Computed values

r²SCAN run on Sc2FeBeSi in #12 finished: maximum atomic magnetic moment μ_max = 2.45 Bohr magnetons, volume magnetization μ0M = 0.22 T, modulus of the electron spin polarization P(EF) = 42 %, FM stabilisation energy against the most favourable competing order = 3 meV per magnetic atom
r²SCAN+rVV10 run on V2TeSeI2 in Imm2 finished: maximum atomic magnetic moment μ_max = 1.99 Bohr magnetons, volume magnetization μ0M = 0.29 T, FM stabilisation energy against the most favourable competing order = 13 meV per magnetic atom